Calculated properties

CrO8Sr2W [I-4]; DFT (r2SCAN); formation energy: -2.71 eV/atom
KY2CuS4 [Cmcm]; r2SCAN+rVV10; formation energy: -1.95 eV/atom
Sr2BiCuTi2O9 [Cc]; DFT (r2SCAN); formation energy: -2.58 eV/atom
BrCuHgTe [Pmma]; HSE06+D3; formation energy: -0.28 eV/atom
Al2BaCdF2Ge2Mg2O10 [C2]; hybrid DFT (HSE06); formation energy: -2.64 eV/atom
Pt35S36Sn [Pmmm]; r2SCANh; formation energy: -0.59 eV/atom
ZrSn(BO3)2 [R-3]; r2SCAN+rVV10; formation energy: -2.66 eV/atom
HfN5O4PZn7 [Cc]; DFT (r2SCAN); formation energy: -1.13 eV/atom
AgO7TlV2 [C2]; hybrid DFT (HSE06); formation energy: -1.71 eV/atom
Bi5Se16Zr5 [Cm]; rev-vdW-DF2; formation energy: -0.88 eV/atom
PdHf8Sb4Te8 [R-3m]; DFT (r2SCAN); formation energy: -0.73 eV/atom
Ti15P2S31 [R3m]; HSE06+D3; formation energy: -1.29 eV/atom
Th6Pt4Sn3 [I4/mcm]; DFT (r2SCAN); formation energy: -1.03 eV/atom
Al2H6B3C3P5O20 [Cc]; hybrid DFT (HSE06); formation energy: -1.99 eV/atom
BiCaClO2 [P21/m]; r2SCAN+rVV10; formation energy: -2.28 eV/atom
AlB4Mn4 [Immm]; DFT (r2SCAN); formation energy: -0.40 eV/atom